Calculated properties

Formula, Case, Functional, Remark, Result
the aqueous cleavage of the Si-N bond of Si(NH2)3-NHSiH3 (a cluster model of silicon nitride) by HF with HCl, "3 further explicit waters, etchant at 1 mol/L, its parts already together, associative path", ωB97M-V/SMD//B3LYP-D4, "this method missed its lab check; probably overstates the barrier, as another protonated group would leave first; ωB97M-V's Si-N barriers are far below those from measured etch rates", electronic part (gas phase) of the Gibbs activation barrier at 25 °C 83.0 kJ mol⁻¹; continuum solvation contribution to the Gibbs energy of activation at 25 °C -34.4 kJ mol⁻¹; vibrational zero-point term in the activation Gibbs energy at T = 25 °C 2.3 kJ mol⁻¹; thermal enthalpy correction to ΔG‡ (excluding ZPE) at 25 °C -3.2 kJ mol⁻¹; contribution of the entropy of activation to ΔG‡ at 25 °C (−TΔS‡) 7.2 kJ mol⁻¹
amorphous InGaZnO4, "In atom (neighbours O at 2.07, 2.23, 2.23, 2.23 and 2.25 Å; H at 1.87 Å; nearest metal Ga at 3.02 Å; 1.87 Å from the defect) at interstitial H (charge -1; as H on metal; nearest metals Ga at 1.9 Å, In at 1.9 Å, Ga at 3.2 Å, Ga at 3.2 Å and Ga at 3.4 Å)", DFT (r2SCAN), "not checked against measurements; a learned potential made the glass; usually not the lowest form at this charge; includes a lasting rearrangement of the glass; without the cell's charged background, about 0.2 eV higher per unit of positive charge; with the core hole its sign may differ", "In 1s XPS binding energy shift (initial-state approximation) referenced to the mean of all In sites in the defect-free film 0.03 eV; initial-state contribution to the In 1s binding energy shift, referenced to the same atom with no defect present -0.29 eV"